Simulation summary

Calculations on solid Zn(C17H32N3)2 (C17H32N3 has SMILES CCN(CC)C(=NC1CCCCC1)[N-]C1CCCCC1) (molecular crystal, space group P21/c, 4 formula units per primitive cell) with rev-vdW-DF2 yield a Zn-N bond length (avg.) of 2.036 Å, a min. intermol. H-H dist. of 2.11 Å, a smallest intermolecular C–H separation of 2.71 Å and a min. intermol. C-C dist. of 3.54 Å.